DFT results

Q: What does SevenNet-l3i5 (machine-learned potential) give for orthorhombic IrPdGe<sub>2</sub> (space group Pmn2<sub>1</sub>)?
A: The shear modulus (VRH average) is 31.43 GPa, the E<sub>VRH</sub> is 87.69 GPa, the Poisson's ratio (Voigt–Reuss–Hill average) is 0.395, the v<sub>L</sub> (polycrystal) is 3.987 km/s, the S-wave velocity of the polycrystalline material is 1.662 km/s and the Debye temperature from elastic constants is 221.3 K.

Task: estimate the SevenNet-0 (machine-learned potential) result for tetragonal Fe<sub>4</sub>CoNi<sub>15</sub> (space group P4/mmm).
Answer: shear modulus (VRH average) 57.30 GPa, E<sub>VRH</sub> 155.2 GPa, C<sub>11</sub> 224.2 GPa, C<sub>12</sub> 155.0 GPa, C<sub>13</sub> 154.7 GPa and C<sub>33</sub> 221.3 GPa

Task: estimate the DFT-HSE06 result for rhombohedral Zn<sub>3</sub>V<sub>2</sub>O<sub>8</sub> (space group R-3m).
Answer: shear modulus (VRH average) 51.09 GPa, E<sub>VRH</sub> 135.6 GPa, C<sub>11</sub> 189.4 GPa, C<sub>12</sub> 93.72 GPa, C<sub>13</sub> 93.81 GPa and C<sub>33</sub> 240.3 GPa

Q: What does PET-OMat-S+D3(BJ) (machine-learned potential) give for ScSb3Se4TeS (space group Pm)?
A: The shear modulus (VRH average) is 18.11 GPa, the E<sub>VRH</sub> is 46.14 GPa, the highest phonon frequency at q = 0 for the cell used in the calculation is 259.3 1/cm, the ΔH<sub>mix</sub> relative to ScSb<sub>3</sub>Se<sub>4</sub>Te<sub>2</sub> (Pm) and ScSb<sub>3</sub>Se<sub>4</sub>S<sub>2</sub> (Pm) is 0.194 meV per atom and the Poisson's ratio (Voigt–Reuss–Hill average) is 0.274.